Compound & Space group & Method & Result & experiment \\
\hline
ordered Mg$_{0.25}$Hg$_{0.25}$Cd$_{0.5}$Se & No. 121 & r2SCAN+rVV10 & theoretical density 5.70 g cm⁻³; E$_{hull}$ (compound itself excluded from the hull) 18 meV/atom; cohesive energy 2.78 eV per atom & - \\
Re$_{2}$TlKO$_{8}$ & No. 82 & r2SCAN & theoretical density 5.84 g cm⁻³; E$_{hull}$ (compound itself excluded from the hull) 1 meV/atom; cohesive energy 5.25 eV per atom & - \\
Al$_{5}$ScC$_{4}$O & No. 160 & r2SCAN+rVV10 & theoretical density 3.19 g cm⁻³; E$_{hull}$ (compound itself excluded from the hull) 52 meV/atom; cohesive energy 5.97 eV per atom & - \\
Al$_{3}$ZnCuSr & No. 187 & PBEsol & theoretical density 4.49 g cm⁻³; electronic density of states at the Fermi level N(E$_{F}$) 0.27 per eV per atom & - \\
AlGaAuCuTe$_{4}$ & No. 82 & r2SCAN+rVV10 & theoretical density 6.38 g cm⁻³; E$_{hull}$ (compound itself excluded from the hull) 26 meV/atom; cohesive energy 3.40 eV per atom & - \\
TbB$_{12}$ & No. 225 & r2SCAN & theoretical density 4.55 g cm⁻³; E$_{hull}$ (compound itself excluded from the hull) -10 meV/atom; electronic density of states at the Fermi level N(E$_{F}$) 0.07 per eV per atom & density = 4.54 g/cm³ (cubic, theoretical density) \\
CuPrBaS$_{3}$ & No. 62 & r2SCAN+rVV10 & theoretical density 4.97 g cm⁻³ & - \\
NbAlLaKO$_{6}$ & No. 216 & r2SCAN & theoretical density 5.56 g cm⁻³; E$_{hull}$ (compound itself excluded from the hull) 57 meV/atom; cohesive energy 6.33 eV per atom & - \\
Sc$_{3}$LiO$_{3}$N & No. 221 & PBEsol & theoretical density 4.11 g cm⁻³; E$_{hull}$ (compound itself excluded from the hull) -11 meV/atom; electronic density of states at the Fermi level N(E$_{F}$) 0.15 per eV per atom & - \\
Be$_{4}$ZnTe$_{5}$ & No. 82 & r2SCAN & theoretical density 5.17 g cm⁻³; E$_{hull}$ (compound itself excluded from the hull) 7 meV/atom; cohesive energy 3.28 eV per atom & - \\
Sr4Cu2O7 & P21/c & r2SCAN+U & theoretical density 5.43 g cm⁻³; E$_{hull}$ (compound itself excluded from the hull) -1 meV/atom & - \\
SnNa$_{4}$O$_{4}$ & No. 2 & r2SCAN & theoretical density 3.42 g cm⁻³; E$_{hull}$ (compound itself excluded from the hull) 26 meV/atom; cohesive energy 3.81 eV per atom & - \\
ordered AlSb$_{0.25}$As$_{0.75}$ & No. 215 & r2SCAN+rVV10 & theoretical density 3.89 g cm⁻³; E$_{hull}$ (compound itself excluded from the hull) 30 meV/atom; cohesive energy 3.85 eV per atom & - \\
TiAl$_{2}$O$_{5}$ & No. 15 & r2SCAN & theoretical density 4.02 g cm⁻³; E$_{hull}$ (compound itself excluded from the hull) 56 meV/atom; cohesive energy 6.52 eV per atom & TiAl2O5 (Cmcm): density = 3.77 g/cm³ (theoretical density) \\
HfW2O8 & P213 & r2SCAN+U & theoretical density 5.80 g cm⁻³; E$_{hull}$ (compound itself excluded from the hull) 48 meV/atom & - \\
BeCaSi & No. 187 & r2SCAN+rVV10 & theoretical density 2.25 g cm⁻³; cohesive energy 4.02 eV per atom; electronic density of states at the Fermi level N(E$_{F}$) 0.352 per eV per atom & - \\
Na$_{2}$CN$_{2}$ & No. 205 & r2SCAN & theoretical density 1.92 g cm⁻³; cohesive energy 4.42 eV per atom & - \\
PdO$_{2}$ & No. 164 & r2SCAN & theoretical density 6.49 g cm⁻³; E$_{hull}$ (compound itself excluded from the hull) 17 meV/atom; cohesive energy 3.69 eV per atom & PdO2 (rutile, P42/mnm): density = 7.44 g/cm³ (powder, pycnometric) \\
cubic GeS & No. 225 & r2SCAN+D4 & theoretical density 4.49 g cm⁻³; E$_{hull}$ (compound itself excluded from the hull) 137 meV/atom; electronic density of states at the Fermi level N(E$_{F}$) 0.00 per eV per atom & GeS (amorphous): density = 3.31 g/cm³ (red-brown form, specific gravity) \\
FeMg$_{2}$H$_{6}$ & No. 225 & r2SCAN & theoretical density 2.85 g cm⁻³; E$_{hull}$ (compound itself excluded from the hull) -132 meV/atom; cohesive energy 2.78 eV per atom & density = 2.74 g/cm³ \\
BeZn$_{2}$Se$_{3}$ & No. 36 & r2SCAN+rVV10 & theoretical density 5.09 g cm⁻³; E$_{hull}$ (compound itself excluded from the hull) 10 meV/atom; cohesive energy 3.42 eV per atom & - \\
TiVN2 & R-3m & r2SCAN & theoretical density 5.68 g cm⁻³; E$_{hull}$ (compound itself excluded from the hull) 27 meV/atom; cohesive energy 6.36 eV per atom; electronic density of states at the Fermi level N(E$_{F}$) 0.12 per eV per atom & - \\
Pb$_{2}$GeS$_{4}$ & No. 4 & r2SCAN+rVV10 & theoretical density 5.80 g cm⁻³; E$_{hull}$ (compound itself excluded from the hull) 7 meV/atom; cohesive energy 3.80 eV per atom & - \\
BeNi$_{7}$Ge$_{4}$ & No. 6 & r2SCAN & theoretical density 8.59 g cm⁻³; cohesive energy 4.52 eV per atom; electronic density of states at the Fermi level N(E$_{F}$) 0.445 per eV per atom & - \\
3C-SiC & - & r2SCAN & theoretical density 3.22 g cm⁻³; E$_{hull}$ (compound itself excluded from the hull) -299 meV/atom; cohesive energy 6.44 eV per atom & density = 3.21 g/cm³ (3C), cohesive energy = 6.15 eV per atom (zincblende) \\
InNaSb$_{2}$ & No. 113 & r2SCAN+rVV10 & theoretical density 5.28 g cm⁻³; E$_{hull}$ (compound itself excluded from the hull) 53 meV/atom; cohesive energy 2.60 eV per atom & - \\
Al$_{3}$LaSi$_{3}$ & No. 148 & HSEsol & theoretical density 3.22 g cm⁻³; E$_{hull}$ (compound itself excluded from the hull) 102 meV/atom & - \\
InSb$_{3}$O$_{6}$ & No. 61 & r2SCAN+rVV10 & theoretical density 6.00 g cm⁻³; E$_{hull}$ (compound itself excluded from the hull) 39 meV/atom; cohesive energy 4.34 eV per atom & - \\
TaCuSi & P-62m & r2SCAN & theoretical density 10.87 g cm⁻³; E$_{hull}$ (compound itself excluded from the hull) 141 meV/atom; cohesive energy 5.81 eV per atom; electronic density of states at the Fermi level N(E$_{F}$) 0.84 per eV per atom & - \\
GeSeS & No. 24 & r2SCAN & theoretical density 3.86 g cm⁻³; E$_{hull}$ (compound itself excluded from the hull) 9 meV/atom & GeSeS (α): density = 4 g/cm³ \\
NiZn$_{2}$O$_{4}$ & No. 74 & r2SCAN+U & theoretical density 5.94 g cm⁻³; E$_{hull}$ (compound itself excluded from the hull) 75 meV/atom; electronic density of states at the Fermi level N(E$_{F}$) 0.28 per eV per atom & - \\
Ir$_{3}$LaSiB & No. 187 & r2SCAN & theoretical density 13.48 g cm⁻³; E$_{hull}$ (compound itself excluded from the hull) 98 meV/atom; cohesive energy 6.82 eV per atom; electronic density of states at the Fermi level N(E$_{F}$) 0.27 per eV per atom & - \\